Simulation summary

ordered HfSSe₀.₅Te₀.₅ (space group P3m1) / r²SCAN+rVV10 / electronic density of states near the Fermi level (within about 0.2 eV) 0.209 states/eV per atom
PtCoO₂ delafossite, at a pressure of 10 GPa / rSCAN / electronic density of states near the Fermi level (within about 0.2 eV) 0.125 states/eV per atom
Ti5Pd (space group Cmmm), +1% uniaxial strain along [100] / DFT-PBEsol / electronic density of states near the Fermi level (within about 0.2 eV) 1.369 states/eV per atom / elastic strain energy 0.405 meV atom⁻¹ / uniaxial normal stress (compression negative) 0.188 GPa
Fe-Pt-Ni compound FePtNi (space group I4mm), (110) biaxial strain, ε = +2.4% / DFT-PBEsol / electronic density of states near the Fermi level (within about 0.2 eV) 0.794 states/eV per atom / average v_F 4.097 10⁵ m/s / degree of spin polarisation around E_F -46.25 % / largest single-site spin moment (m_max) 2.828 μB / elastic strain energy 10.98 meV atom⁻¹ / direction-averaged in-plane stress σ_ip (positive for tension) 5.573 GPa
Nb-Ni compound NbNi₃ (space group Pm-3n) / rev-vdW-DF2 / electronic density of states near the Fermi level (within about 0.2 eV) 0.924 states/eV per atom
calcium gold aluminum silicide (Ca₃AuAl₃Si₂) (space group P-62m) / DFT-PBEsol (remark: doubtful) / electronic density of states near the Fermi level (within about 0.2 eV) 0.234 states/eV per atom
Hf-Ag-Zn-In compound HfAgZnIn (space group P4mm) / DFT-r2SCAN / electronic density of states near the Fermi level (within about 0.2 eV) 0.415 states/eV per atom / average v_F 5.947 10⁵ m/s
tantalum niobium nitride (TaNb₂N₃) (space group P4/mmm) / DFT-r2SCAN / electronic density of states near the Fermi level (within about 0.2 eV) 0.723 states/eV per atom